Computed values

HSEsol predicts that MgCd3SSe3 (No. 8) has a calculated band gap Eg of 1.88 eV. HSE06 gives the (100) surface of Ba2Sr2Ca3 (P-1) (7.7 Å film) a calculated band gap Eg of 0.00 eV. HSE03 predicts that the (100) surface plane of Cd2OSe (No. 62) (6.0 Å thick layer) has a calculated band gap Eg of 1.11 eV. HSE06 gives SnGeSe3 (No. 162) a calculated band gap Eg of 0.00 eV. r2SCAN+rVV10 gives CsBr2F (No. 123) a calculated band gap Eg of 2.10 eV. HSE12 gives the (110) surface plane of AgBi3O4Br2 (No. 38) (3.9 Å thick layer) a calculated band gap Eg of 3.72 eV. PBEsol gives Pb4Bi2IBr (No. 10) a calculated band gap Eg of 0.00 eV. HSEsol gives the (10-11) surface plane of Nb2Mo3 (No. 166) (11.2 Å thick layer) a calculated band gap Eg of 0.00 eV. PBEsol predicts that Ru2IrCo4 (R3m) has a calculated band gap Eg of 0.00 eV. HISS gives a nanosheet of LiH2N (No. 15) (1L) a calculated band gap Eg of 4.79 eV. HISS+SOC gives CsHO (No. 62) a calculated band gap Eg of 6.05 eV. HSE06 gives the (010) surface plane of Pb3ZnSTe3 (No. 38) (11.8 Å thick layer) a calculated band gap Eg of 1.64 eV.